Simulation summary

RbK2NiF6 (I4/m) by PBE+U => net magnetic moment μ 0.30 μB per atom